orthorhombic TaNb11 (001) in Immm, slab thickness = 9.8 Å by vdW-DF2 => near-Fermi-level density of states (DOS, window half-width ≈ 0.2 eV) 1.052 states/eV per atom